Computed values

Q: What does DFT-r2SCAN give for a Ru_Co center in CoSn2 in I4/mcm (1 in every 8 substituted)?
A: The lattice parameter a is 6.329 angstrom, the unit-cell parameter c is 5.460 angstrom, the avg. dopant–NN distance (10 neighbors) is 2.761 angstrom and the atomic volume change ΔΩ/Ω0 is 1.180 %.

Task: estimate the DFT-r2SCAN result for SrIrCuZn in R3m.
Answer: lattice parameter a 4.315 angstrom and unit-cell parameter c 15.78 angstrom

Q: What does DFT-r2SCAN give for a Si_Ga center in Zr3Ru4Ga in R-3m (1 in every 4 substituted)?
A: The lattice parameter a is 4.510 angstrom, the unit-cell parameter c is 22.16 angstrom, the avg. dopant–NN distance (14 neighbors) is 2.898 angstrom and the atomic volume change ΔΩ/Ω0 is -0.375 %.

Task: estimate the DFT-r2SCAN result for C substituting for N in Ba6PdN in R-3 (1 in 4).
Answer: lattice parameter a 7.587 angstrom, unit-cell parameter c 21.68 angstrom, avg. dopant–NN distance (6 neighbors) 2.884 angstrom and atomic volume change ΔΩ/Ω0 1.097 %